First-principles data

We ran LDA on a neutral germanium-on-silicon antisite in ordered Ge1.5Si1.5N4 (R-3m) (vs. pure elements, 28 atoms/cell) and found that its formation energy is 2.78 eV.
We ran GGA-PBE on a sheet of Mo3Se2S4 and found that its formation energy is -0.82 eV per atom.
When a (110)-oriented surface of Fe3Si (Fm-3m) (film thickness 7.9 Å) is calculated with GGA-PBEsol, the density of states within about 0.2 eV of the Fermi level is 0.873 states/eV per atom, the spin polarisation near the Fermi level is -29.77 % and the largest spin moment on one atom is 2.562 μB.
We ran HSE on a two-dimensional crystal of HfSSe and found that its electron affinity is 4.91 eV.
We ran GGA-PBE on iron incorporated on the gallium sublattice (site 3 of 3) in ordered In0.25Ga0.75N (P3m1) (substitution level 1/12) and found that its net spin moment of the cell is 5 μB and its largest spin moment on one atom is 3.658 μB.
We ran GGA-PBE on ordered BeSe0.75S0.25 (P-43m) and found that its density is 3.796 g/cm³, its mean distance to the nearest neighbour is 2.182 Å, its lattice constant a is 5.110 Å, its mean distance from Se to its 4 nearest neighbours is 2.234 Å and its mean distance from S to its 4 nearest neighbours is 2.150 Å.
When zinc incorporated on the magnesium sublattice (next to 6 Cd and 6 Mg) in Mg2Cd (Cmcm) (substitution level 1/24) is calculated with PBE+D3(BJ) (remark: doubtful: it includes the strain energy of another functional's geometry), the substitution energy is 0.28 eV.
When CoCu (P2/m) is calculated with GGA-PBEsol, the magnetic moment is 0.82 μB per atom.
We ran GGA-PBE on a (100)-oriented surface of HfPtGe2 (Pmn2_1) (film thickness 5.7 Å) (remark: doubtful) and found that its density of states within about 0.2 eV of the Fermi level is 0.310 states/eV per atom.
We ran WC on a (11-20)-oriented surface of Li2HfF6 (P-31m) (film thickness 7.5 Å) (remark: doubtful: it includes the strain energy of another functional's geometry) and found that its surface energy is 1.08 J/m².
We ran HSE06@PBE on a (100)-oriented surface of GaAl2N3 (Cmc2_1) (film thickness 9.4 Å) and found that its electron affinity is 2.84 eV.
When a (11-20)-cut slab of AuAg (approximately 9 Å thick, {110} in cubic notation, with mercury replacing the outermost silver) is calculated with GGA-PBE, the density of states within about 0.2 eV of the Fermi level is 0.317 states/eV per atom.
When a neutral Pd vacancy in PdAgCu2 (P4/mmm) (32-atom cell, from the pure elements) is calculated with PET-OMat-S (machine-learned potential), the formation energy is 1.62 eV.
When MnBi2Se2Te2 (R-3m) is calculated with PET-OMat-S+D3(BJ) (machine-learned potential), the lowest optical phonon at the zone centre (negative if imaginary) is 31.84 cm⁻¹.
We ran GGA-PBE on a (001)-oriented surface of NiSeS (P2_1/c) (film thickness 11.4 Å) and found that its surface energy is 0.25 J/m².
When NbSiC2 (Cm) is calculated with GGA-PBE, the density of states within about 0.4 eV of the Fermi level is 0.344 states/eV per atom.
When the neutral hydrogen interstitial in Al2Cu (P-3m1) (biaxial ε_∥ = +2% in (0001) ({111} in cubic indices), 27 atoms/cell, Al-rich chemical potentials) is calculated with SevenNet-l3i5 (machine-learned potential), the formation energy is 0.58 eV.
We ran HSE on a (010)-oriented surface of In2GaAl3P3As3 (Cm) (film thickness 12.1 Å) and found that its computed smallest direct gap is 2.224 eV.
When IrRuO4 (Cmmm) is calculated with GGA-PBEsol, the density of states within about 0.4 eV of the Fermi level is 0.532 states/eV per atom.
When a two-dimensional crystal of Hg3AsSe3SI (P6_3mc) (1 ML) is calculated with r2SCAN+D3(BJ), the computed smallest direct gap is 2.157 eV.
When a neutral O vacancy in Ba2MgReO6 (Fm-3m) (30-atom cell, from the pure elements) is calculated with WC (remark: doubtful: it includes the strain energy of another functional's geometry), the formation energy is 5.45 eV.
We ran LDA on a neutral selenium interstitial in ordered W0.25Mo0.75Se2 (P-6m2) (vs. pure elements, 36 atoms/cell) (remark: doubtful: it includes the strain energy of another functional's geometry) and found that its formation energy is 2.02 eV.
When a neutral strontium vacancy in rock-salt SrSe (Fm-3m) (supercell size: 32 atoms) is calculated with r²SCAN (remark: doubtful: the moment doesn't fit the electron count, so bands are partly filled on this k-mesh), the net spin moment of the cell is 1.778 μB and the largest spin moment on one atom is 0.169 μB.
We ran LDA on Ni2GeSi (Pmm2) (remark: without LO-TO splitting) and found that its highest zone-center phonon is 383 cm⁻¹.
We ran GGA-PBEsol on a (11-20)-oriented surface of ordered Ga0.6Al0.4Sb (R3m) (film thickness 4.3 Å) and found that its mean distance to the nearest neighbour is 2.613 Å, its distance between the film's outermost nuclei is 2.805 Å and its shortest distance between two atoms is 2.603 Å.
We ran BLYP on a neutral mercury vacancy in Mg6HgSn (P4/mmm) (vs. pure elements, 32 atoms/cell) (remark: doubtful: it includes the strain energy of another functional's geometry) and found that its formation energy is 1.81 eV.
We ran PET-OMat-S (machine-learned potential) on a neutral Sc-on-Al antisite in Sc3AlN4 (R-3m) (32-atom cell, from the pure elements) and found that its formation energy is -1.33 eV.
When a (0001)-cut slab of Co (ca. 12 Å thick, outermost cobalt exchanged for palladium) is calculated with GGA-PBEsol, the magnetic moment is 1.18 μB per atom.
We ran RPBE on a (100)-oriented surface of MoAs2 (I4/mmm) (film thickness 6.7 Å) and found that its density of states within about 0.2 eV of the Fermi level is 0.585 states/eV per atom.
When PtNiTe2 (R3m) is calculated with LDA, the volume is 20.6 Å³ per atom.
We ran GGA-PBEsol on a (11-20)-oriented surface of Si3C (P3m1) (film thickness 8.4 Å) (remark: doubtful: the gap is so narrow that the bands may be crossed or inverted) and found that its computed band gap is 0.06 eV.
We ran r²SCAN on a sheet of AlGaSeS (remark: doubtful) and found that its ionization energy is 6.19 eV.